DFT results

GaFI$_{2}$ + HI → GaI$_{3}$ + HF protolysis transition state in the gas phase, singlet reaction channel
functional: ωB97X-D3(BJ)
Ga-F distance (breaking bond): 1.86 Å
Ga-F Mayer bond order (breaking bond): 0.70
H-I distance (breaking bond): 1.73 Å
H-I Mayer bond order (breaking bond): 0.74
Ga-I distance (forming bond): 2.74 Å
Ga-I Mayer bond order (forming bond): 0.52